First-principles data

Task: estimate the PET-OMat-S (machine-learned potential) result for Al8 Co3 Ni1 Ru4 [I4/mmm, #139].
Answer: transverse acoustic velocity v_T in polycrystalline form 4.018 km s⁻¹ and Debye temperature (elastic) 568.9 K

Q: What does HSE06 give for Hf1 Ir2 W2 Zr1 [Imm2, #44]?
A: The transverse acoustic velocity v_T in polycrystalline form is 2.537 km s⁻¹ and the Debye temperature (elastic) is 326.7 K.

Task: estimate the PBEsol result for O10 Sn1 Ti2 Zn2 Zr1 [Cm, #8].
Answer: transverse acoustic velocity v_T in polycrystalline form 3.209 km s⁻¹ and Debye temperature (elastic) 465.5 K

Q: What does PBEsol give for Pb7 Ru1 Sn1 [P-6, #174]?
A: The transverse acoustic velocity v_T in polycrystalline form is 1.080 km s⁻¹ and the Debye temperature (elastic) is 120.9 K.